Calculated properties

formula, system, theory, remark, result
gas-phase proton-transfer reaction TaF5 + CH3OH → Ta(CH3O)F4 + HF, -, transition-state theory with Eckart tunneling on PW6B95-D3(BJ)//ωB97X-D3(BJ), "the same calculation in ωB97M-V missed its lab check on rates; overstated, as the saddle lies below the reactants", log10 of the bimolecular rate constant in cm³/(molecule·s) at 100 °C (high-pressure limit) -13.5; log10 of the bimolecular rate constant in cm³/(molecule·s) at 200 °C (high-pressure limit) -13.6; log10 of the bimolecular rate constant in cm³/(molecule·s) at 300 °C (high-pressure limit) -13.6; log10 of the bimolecular rate constant in cm³/(molecule·s) at 400 °C (high-pressure limit) -13.6
the gas-phase oxygen transfer MoO2Cl2 + CO → MoOCl2 + CO2, -, transition-state theory with Eckart tunneling on ωB97M-V//ωB97X-D3(BJ), "this method missed its lab check on rates; needs a change of spin, so may be far slower", "log10 k (k in cm³ molecule⁻¹ s⁻¹, 100 °C, singlet path, high-pressure limit) -32.4; log10 k (k in cm³ molecule⁻¹ s⁻¹, 200 °C, singlet path, high-pressure limit) -28.4; log10 k (k in cm³ molecule⁻¹ s⁻¹, 300 °C, singlet path, high-pressure limit) -25.8; log10 k (k in cm³ molecule⁻¹ s⁻¹, 400 °C, singlet path, high-pressure limit) -23.9"
gas-phase formation of HfHI3 and SiH3SiH2I from HfI4 and Si2H6 via ligand exchange, -, transition-state theory with Eckart tunneling on CCSD(T)//ωB97X-D3(BJ), "not checked against measurements; its basis overbinds saddles with such heavy atoms, so the barrier is probably too low", log10 of the bimolecular rate constant in cm³/(molecule·s) at 100 °C (high-pressure limit) -27.9; log10 of the bimolecular rate constant in cm³/(molecule·s) at 200 °C (high-pressure limit) -25.1; log10 of the bimolecular rate constant in cm³/(molecule·s) at 300 °C (high-pressure limit) -23.2; log10 of the bimolecular rate constant in cm³/(molecule·s) at 400 °C (high-pressure limit) -21.9
gas-phase formation of MoH(O)2Cl and Al(CH3)2Cl from MoO2Cl2 and AlH(CH3)2 via ligand exchange, -, transition-state theory with Eckart tunneling on ωB97M-V//ωB97X-D3(BJ), "not checked against measurements; in ωB97M-V at 300 °C it's limited by collisions, so only an upper bound; overstated, as the saddle lies below the reactants", log10 of the bimolecular rate constant in cm³/(molecule·s) at 100 °C (high-pressure limit) -9.5; log10 of the bimolecular rate constant in cm³/(molecule·s) at 200 °C (high-pressure limit) -9.4; log10 of the bimolecular rate constant in cm³/(molecule·s) at 300 °C (high-pressure limit) -9.4; log10 of the bimolecular rate constant in cm³/(molecule·s) at 400 °C (high-pressure limit) -9.4
the gas-phase ligand exchange In(CH3)3 + SiH2Cl2 → In(CH3)2Cl + SiH2ClCH3, -, transition-state theory with Eckart tunneling on PW6B95-D3(BJ)//ωB97X-D3(BJ), not checked against measurements, log10 of the bimolecular rate constant in cm³/(molecule·s) at 100 °C (high-pressure limit) -25.4; log10 of the bimolecular rate constant in cm³/(molecule·s) at 200 °C (high-pressure limit) -23.3; log10 of the bimolecular rate constant in cm³/(molecule·s) at 300 °C (high-pressure limit) -21.9; log10 of the bimolecular rate constant in cm³/(molecule·s) at 400 °C (high-pressure limit) -20.9
the gas-phase ligand exchange CuCl + Al(C2H5)3 → Cu(C2H5) + Al(C2H5)2Cl, -, transition-state theory with Eckart tunneling on ωB97M-V//ωB97X-D3(BJ), "not checked against measurements; in ωB97M-V at 300 °C it's limited by collisions, so only an upper bound; overstated, as the saddle lies below the reactants; the pair may be trapped as a complex", log10 of the bimolecular rate constant in cm³/(molecule·s) at 100 °C (high-pressure limit) -9.5; log10 of the bimolecular rate constant in cm³/(molecule·s) at 200 °C (high-pressure limit) -9.5; log10 of the bimolecular rate constant in cm³/(molecule·s) at 300 °C (high-pressure limit) -9.4; log10 of the bimolecular rate constant in cm³/(molecule·s) at 400 °C (high-pressure limit) -9.4
gas-phase formation of BCl2SiHCl2 and HCl from BCl3 and SiH2Cl2 by silylation, -, transition-state theory with Eckart tunneling on PW6B95-D3(BJ)//ωB97X-D3(BJ), not checked against measurements, log10 of the bimolecular rate constant in cm³/(molecule·s) at 100 °C (high-pressure limit) -39.4; log10 of the bimolecular rate constant in cm³/(molecule·s) at 200 °C (high-pressure limit) -34.1; log10 of the bimolecular rate constant in cm³/(molecule·s) at 300 °C (high-pressure limit) -30.6; log10 of the bimolecular rate constant in cm³/(molecule·s) at 400 °C (high-pressure limit) -28.1
gas-phase reaction SiCl3(CH2CH2CH3) + Si(OCH3)(OSiH3)3 → Si(OSiH3)3(OSiCl2(CH2CH2CH3)) + CH3Cl, second reactant: a molecular model of a methoxy group; surface modeled: silica, transition-state theory with Eckart tunneling on PW6B95-D3(BJ)//ωB97X-D3(BJ), not checked against measurements, log10 of the bimolecular rate constant in cm³/(molecule·s) at 100 °C (high-pressure limit) -47.9; log10 of the bimolecular rate constant in cm³/(molecule·s) at 200 °C (high-pressure limit) -41.5; log10 of the bimolecular rate constant in cm³/(molecule·s) at 300 °C (high-pressure limit) -37.2; log10 of the bimolecular rate constant in cm³/(molecule·s) at 400 °C (high-pressure limit) -34.1
homogeneous gas reaction in which Ir(CH2CHCH2)(CO)2 oxidatively adds HCl to afford IrH(CH2CHCH2)Cl(CO)2, -, transition-state theory with Eckart tunneling on CCSD(T)//ωB97X-D3(BJ), "the same calculation in ωB97M-V missed its lab check on rates; may be far slower at low pressure; its basis overbinds saddles with such heavy atoms, so the barrier is probably too low", log10 of the bimolecular rate constant in cm³/(molecule·s) at 100 °C (high-pressure limit) -19.0; log10 of the bimolecular rate constant in cm³/(molecule·s) at 200 °C (high-pressure limit) -17.8; log10 of the bimolecular rate constant in cm³/(molecule·s) at 300 °C (high-pressure limit) -17.0; log10 of the bimolecular rate constant in cm³/(molecule·s) at 400 °C (high-pressure limit) -16.3
the gas-phase abstraction Pt(acac)2 + OH → Pt(CH3C(O)CHC(CH2)O)(acac) + H2O, acac: acetylacetonate, transition-state theory with Eckart tunneling on PW6B95-D3(BJ)//ωB97X-D3(BJ), not checked against measurements, log10 of the bimolecular rate constant in cm³/(molecule·s) at 100 °C (high-pressure limit) -11.1; log10 of the bimolecular rate constant in cm³/(molecule·s) at 200 °C (high-pressure limit) -11.4; log10 of the bimolecular rate constant in cm³/(molecule·s) at 300 °C (high-pressure limit) -11.6; log10 of the bimolecular rate constant in cm³/(molecule·s) at 400 °C (high-pressure limit) -11.6
IrH(acac)(OH) formation from Ir(acac) and H2O via gas-phase oxidative addition, acac: acetylacetonate, transition-state theory with Eckart tunneling on r2SCAN-D4//ωB97X-D3(BJ), "the same calculation in ωB97M-V missed its lab check on rates; in ωB97M-V at 300 °C it's limited by collisions, so only an upper bound; overstated, as the saddle lies below the reactants; may be far slower at low pressure", log10 of the bimolecular rate constant in cm³/(molecule·s) at 100 °C (high-pressure limit) -9.3; log10 of the bimolecular rate constant in cm³/(molecule·s) at 200 °C (high-pressure limit) -9.2; log10 of the bimolecular rate constant in cm³/(molecule·s) at 300 °C (high-pressure limit) -9.2; log10 of the bimolecular rate constant in cm³/(molecule·s) at 400 °C (high-pressure limit) -9.1
gas-phase formation of Ti(CH3)Cl3 and Al(CH3)2Cl from TiCl4 and Al(CH3)3 via ligand exchange, -, transition-state theory with Eckart tunneling on PBE0-D3(BJ)//ωB97X-D3(BJ), "not checked against measurements; overstated, as the saddle lies below the reactants", log10 of the bimolecular rate constant in cm³/(molecule·s) at 100 °C (high-pressure limit) -12.6; log10 of the bimolecular rate constant in cm³/(molecule·s) at 200 °C (high-pressure limit) -13.0; log10 of the bimolecular rate constant in cm³/(molecule·s) at 300 °C (high-pressure limit) -13.2; log10 of the bimolecular rate constant in cm³/(molecule·s) at 400 °C (high-pressure limit) -13.3
the gas-phase silylation Rh(acac)(cod) + Si2H6 → Rh(SiH3)(cod) + SiH3OC(CH3)(CHC(CH3)(O)), "acac: acetylacetonate, cod: 1,5-cyclooctadiene", transition-state theory with Eckart tunneling on ωB97M-V//ωB97X-D3(BJ), not checked against measurements; a far lower saddle may exist, log10 of the bimolecular rate constant in cm³/(molecule·s) at 100 °C (high-pressure limit) -21.9; log10 of the bimolecular rate constant in cm³/(molecule·s) at 200 °C (high-pressure limit) -20.4; log10 of the bimolecular rate constant in cm³/(molecule·s) at 300 °C (high-pressure limit) -19.5; log10 of the bimolecular rate constant in cm³/(molecule·s) at 400 °C (high-pressure limit) -18.8
gas-phase reaction Si(CH3)3(OCH3) + Si(O)(OSiH3)3 → Si(CH2)(CH3)2(OCH3) + Si(OH)(OSiH3)3, "second reactant: a molecular model of a non-bridging oxygen, which is an Si-O radical; surface modeled: silica", transition-state theory with Eckart tunneling on r2SCAN-D4//ωB97X-D3(BJ), "not checked against measurements; overstated, as the saddle lies below the reactants", log10 of the bimolecular rate constant in cm³/(molecule·s) at 100 °C (high-pressure limit) -12.5; log10 of the bimolecular rate constant in cm³/(molecule·s) at 200 °C (high-pressure limit) -13.6; log10 of the bimolecular rate constant in cm³/(molecule·s) at 300 °C (high-pressure limit) -14.2; log10 of the bimolecular rate constant in cm³/(molecule·s) at 400 °C (high-pressure limit) -14.7
gas-phase abstraction Ru(chd)(CO)3 + CH3 → Ru(cyclo[CH2CHCHCHCHCH])(CO)3 + CH4, "chd: 1,3-cyclohexadiene", transition-state theory with Eckart tunneling on r2SCAN-D4//ωB97X-D3(BJ), not checked against measurements, log10 of the bimolecular rate constant in cm³/(molecule·s) at 100 °C (high-pressure limit) -14.8; log10 of the bimolecular rate constant in cm³/(molecule·s) at 200 °C (high-pressure limit) -14.4; log10 of the bimolecular rate constant in cm³/(molecule·s) at 300 °C (high-pressure limit) -14.2; log10 of the bimolecular rate constant in cm³/(molecule·s) at 400 °C (high-pressure limit) -13.9
gas-phase proton-transfer reaction MoF6 + HCl → MoClF5 + HF, -, transition-state theory with Eckart tunneling on PW6B95-D3(BJ)//ωB97X-D3(BJ), "the same calculation in ωB97M-V missed its lab check on rates; part of the path wasn't followed, so the barrier may be higher", log10 of the bimolecular rate constant in cm³/(molecule·s) at 100 °C (high-pressure limit) -25.6; log10 of the bimolecular rate constant in cm³/(molecule·s) at 200 °C (high-pressure limit) -22.8; log10 of the bimolecular rate constant in cm³/(molecule·s) at 300 °C (high-pressure limit) -21.0; log10 of the bimolecular rate constant in cm³/(molecule·s) at 400 °C (high-pressure limit) -19.7
protonolysis channel of the gas-phase TiF4 + HN(CH3)2 reaction leading to Ti(N(CH3)2)F3 + HF, -, transition-state theory with Eckart tunneling on PBE0-D3(BJ)//ωB97X-D3(BJ), the same calculation in ωB97M-V missed its lab check on rates, log10 of the bimolecular rate constant in cm³/(molecule·s) at 100 °C (high-pressure limit) -21.8; log10 of the bimolecular rate constant in cm³/(molecule·s) at 200 °C (high-pressure limit) -20.1; log10 of the bimolecular rate constant in cm³/(molecule·s) at 300 °C (high-pressure limit) -19.0; log10 of the bimolecular rate constant in cm³/(molecule·s) at 400 °C (high-pressure limit) -18.1
gas-phase formation of MoHCl4 and SiCl(CH3)3 from MoCl5 and SiH(CH3)3 via ligand exchange, -, transition-state theory with Eckart tunneling on PW6B95-D3(BJ)//ωB97X-D3(BJ), not checked against measurements, log10 of the bimolecular rate constant in cm³/(molecule·s) at 100 °C (high-pressure limit) -17.1; log10 of the bimolecular rate constant in cm³/(molecule·s) at 200 °C (high-pressure limit) -16.7; log10 of the bimolecular rate constant in cm³/(molecule·s) at 300 °C (high-pressure limit) -16.4; log10 of the bimolecular rate constant in cm³/(molecule·s) at 400 °C (high-pressure limit) -16.1
the gas-phase reaction CH3C(O)OH + SiH(NH2)3 → H2 + Si(NH2)3(OC(O)(CH3)), second reactant: a molecular model of a hydride on nitride; surface modeled: silicon nitride, transition-state theory with Eckart tunneling on PBE0-D3(BJ)//ωB97X-D3(BJ), not checked against measurements, log10 of the bimolecular rate constant in cm³/(molecule·s) at 100 °C (high-pressure limit) -24.8; log10 of the bimolecular rate constant in cm³/(molecule·s) at 200 °C (high-pressure limit) -22.9; log10 of the bimolecular rate constant in cm³/(molecule·s) at 300 °C (high-pressure limit) -21.6; log10 of the bimolecular rate constant in cm³/(molecule·s) at 400 °C (high-pressure limit) -20.7
gas-phase proton-transfer reaction WF6 + H2O2 → W(OOH)F5 + HF, -, transition-state theory with Eckart tunneling on CCSD(T)//ωB97X-D3(BJ), "the same calculation in ωB97M-V missed its lab check on rates; its basis overbinds saddles with such heavy atoms, so the barrier is probably too low", log10 of the bimolecular rate constant in cm³/(molecule·s) at 100 °C (high-pressure limit) -24.7; log10 of the bimolecular rate constant in cm³/(molecule·s) at 200 °C (high-pressure limit) -22.4; log10 of the bimolecular rate constant in cm³/(molecule·s) at 300 °C (high-pressure limit) -20.8; log10 of the bimolecular rate constant in cm³/(molecule·s) at 400 °C (high-pressure limit) -19.7
gas-phase formation of IrClF5 and AlCl2F from IrF6 and AlCl3 via ligand exchange, -, transition-state theory with Eckart tunneling on ωB97M-V//ωB97X-D3(BJ), not checked against measurements; the pair may be trapped as a complex; strong spin-orbit coupling is left out, log10 of the bimolecular rate constant in cm³/(molecule·s) at 100 °C (high-pressure limit) -16.1; log10 of the bimolecular rate constant in cm³/(molecule·s) at 200 °C (high-pressure limit) -15.5; log10 of the bimolecular rate constant in cm³/(molecule·s) at 300 °C (high-pressure limit) -15.1; log10 of the bimolecular rate constant in cm³/(molecule·s) at 400 °C (high-pressure limit) -14.8
gas-phase proton-transfer reaction TiBr4 + HCl → TiBr3Cl + HBr, -, transition-state theory with Eckart tunneling on PW6B95-D3(BJ)//ωB97X-D3(BJ), the same calculation in ωB97M-V missed its lab check on rates, log10 of the bimolecular rate constant in cm³/(molecule·s) at 100 °C (high-pressure limit) -19.9; log10 of the bimolecular rate constant in cm³/(molecule·s) at 200 °C (high-pressure limit) -18.2; log10 of the bimolecular rate constant in cm³/(molecule·s) at 300 °C (high-pressure limit) -17.1; log10 of the bimolecular rate constant in cm³/(molecule·s) at 400 °C (high-pressure limit) -16.2
gas-phase reaction CH3CH2OH + Si(OCH3)(OSiH3)3 → CH3OH + Si(OSiH3)3(OCH2CH3), second reactant: a molecular model of a methoxy group; surface modeled: silica, transition-state theory with Eckart tunneling on PW6B95-D3(BJ)//ωB97X-D3(BJ), not checked against measurements, log10 of the bimolecular rate constant in cm³/(molecule·s) at 100 °C (high-pressure limit) -27.3; log10 of the bimolecular rate constant in cm³/(molecule·s) at 200 °C (high-pressure limit) -25.1; log10 of the bimolecular rate constant in cm³/(molecule·s) at 300 °C (high-pressure limit) -23.7; log10 of the bimolecular rate constant in cm³/(molecule·s) at 400 °C (high-pressure limit) -22.6
the gas-phase silylation Ni(CH2CHCH2)Cp + SiH4 → Ni(CH2CHCH2)(SiH3) + CpH, -, transition-state theory with Eckart tunneling on ωB97M-V//ωB97X-D3(BJ), "not checked against measurements; part of the path wasn't followed, so the barrier may be higher", log10 of the bimolecular rate constant in cm³/(molecule·s) at 100 °C (high-pressure limit) -30.6; log10 of the bimolecular rate constant in cm³/(molecule·s) at 200 °C (high-pressure limit) -26.9; log10 of the bimolecular rate constant in cm³/(molecule·s) at 300 °C (high-pressure limit) -24.4; log10 of the bimolecular rate constant in cm³/(molecule·s) at 400 °C (high-pressure limit) -22.7
gas-phase proton-transfer reaction ZrF4 + CH3OH → Zr(CH3O)F3 + HF, -, transition-state theory with Eckart tunneling on ωB97M-V//ωB97X-D3(BJ), "this method missed its lab check on rates; overstated, as the saddle lies below the reactants", log10 of the bimolecular rate constant in cm³/(molecule·s) at 100 °C (high-pressure limit) -13.8; log10 of the bimolecular rate constant in cm³/(molecule·s) at 200 °C (high-pressure limit) -13.6; log10 of the bimolecular rate constant in cm³/(molecule·s) at 300 °C (high-pressure limit) -13.5; log10 of the bimolecular rate constant in cm³/(molecule·s) at 400 °C (high-pressure limit) -13.5
gas-phase formation of WHF5 and Al(CH3)2F from WF6 and AlH(CH3)2 via ligand exchange, -, transition-state theory with Eckart tunneling on r2SCAN-D4//ωB97X-D3(BJ), "not checked against measurements; overstated, as the saddle lies below the reactants", log10 of the bimolecular rate constant in cm³/(molecule·s) at 100 °C (high-pressure limit) -13.7; log10 of the bimolecular rate constant in cm³/(molecule·s) at 200 °C (high-pressure limit) -13.7; log10 of the bimolecular rate constant in cm³/(molecule·s) at 300 °C (high-pressure limit) -13.8; log10 of the bimolecular rate constant in cm³/(molecule·s) at 400 °C (high-pressure limit) -13.7
gas-phase silylation reaction Ti(N(CH3)2)4 + SiH4 → Ti(N(CH3)2)3(SiH3) + HN(CH3)2, -, transition-state theory with Eckart tunneling on ωB97M-V//ωB97X-D3(BJ), not checked against measurements, log10 of the bimolecular rate constant in cm³/(molecule·s) at 100 °C (high-pressure limit) -31.4; log10 of the bimolecular rate constant in cm³/(molecule·s) at 200 °C (high-pressure limit) -27.5; log10 of the bimolecular rate constant in cm³/(molecule·s) at 300 °C (high-pressure limit) -24.9; log10 of the bimolecular rate constant in cm³/(molecule·s) at 400 °C (high-pressure limit) -23.1
homogeneous gas reaction in which Ir(CH2CHCH2)(CO)2 oxidatively adds NH3 to afford IrH(CH2CHCH2)(NH2)(CO)2, -, transition-state theory with Eckart tunneling on PW6B95-D3(BJ)//ωB97X-D3(BJ), the same calculation in ωB97M-V missed its lab check on rates; may be far slower at low pressure, log10 of the bimolecular rate constant in cm³/(molecule·s) at 100 °C (high-pressure limit) -34.1; log10 of the bimolecular rate constant in cm³/(molecule·s) at 200 °C (high-pressure limit) -29.8; log10 of the bimolecular rate constant in cm³/(molecule·s) at 300 °C (high-pressure limit) -26.9; log10 of the bimolecular rate constant in cm³/(molecule·s) at 400 °C (high-pressure limit) -24.8
gas-phase proton-transfer reaction SnCl2 + HCOOH → Sn(HCOO)Cl + HCl, -, transition-state theory with Eckart tunneling on r2SCAN-D4//ωB97X-D3(BJ), the same calculation in ωB97M-V missed its lab check on rates, log10 of the bimolecular rate constant in cm³/(molecule·s) at 100 °C (high-pressure limit) -14.0; log10 of the bimolecular rate constant in cm³/(molecule·s) at 200 °C (high-pressure limit) -14.0; log10 of the bimolecular rate constant in cm³/(molecule·s) at 300 °C (high-pressure limit) -14.0; log10 of the bimolecular rate constant in cm³/(molecule·s) at 400 °C (high-pressure limit) -14.0
gas-phase reaction HfCpCl3 + SiF(OH)(OSiH3)2 → Hf(OSiF(OSiH3)2)Cl3 + CpH, second reactant: a molecular model of a silanol beside a fluoride; surface modeled: silica, transition-state theory with Eckart tunneling on PBE0-D3(BJ)//ωB97X-D3(BJ), "not checked against measurements; another of the model's groups binds in the highest saddle, which may lie too low", log10 of the bimolecular rate constant in cm³/(molecule·s) at 100 °C (high-pressure limit) -25.2; log10 of the bimolecular rate constant in cm³/(molecule·s) at 200 °C (high-pressure limit) -23.8; log10 of the bimolecular rate constant in cm³/(molecule·s) at 300 °C (high-pressure limit) -22.8; log10 of the bimolecular rate constant in cm³/(molecule·s) at 400 °C (high-pressure limit) -22.0
gas-phase ligand exchange Mo((CH3)3CN)2(N(CH3)2)2 + Si2H6 → MoH((CH3)3CN)2(N(CH3)2) + CH3N(CH3)SiH2SiH3, -, transition-state theory with Eckart tunneling on PW6B95-D3(BJ)//ωB97X-D3(BJ), not checked against measurements, log10 of the bimolecular rate constant in cm³/(molecule·s) at 100 °C (high-pressure limit) -21.9; log10 of the bimolecular rate constant in cm³/(molecule·s) at 200 °C (high-pressure limit) -20.8; log10 of the bimolecular rate constant in cm³/(molecule·s) at 300 °C (high-pressure limit) -20.1; log10 of the bimolecular rate constant in cm³/(molecule·s) at 400 °C (high-pressure limit) -19.5
insertion GeCl4(g) + SiCl2(g) → GeCl3SiCl3(g), -, transition-state theory with Eckart tunneling on PW6B95-D3(BJ)//ωB97X-D3(BJ), the same calculation in ωB97M-V missed its lab check on rates; may be far slower at low pressure, log10 of the bimolecular rate constant in cm³/(molecule·s) at 100 °C (high-pressure limit) -18.4; log10 of the bimolecular rate constant in cm³/(molecule·s) at 200 °C (high-pressure limit) -17.6; log10 of the bimolecular rate constant in cm³/(molecule·s) at 300 °C (high-pressure limit) -17.1; log10 of the bimolecular rate constant in cm³/(molecule·s) at 400 °C (high-pressure limit) -16.7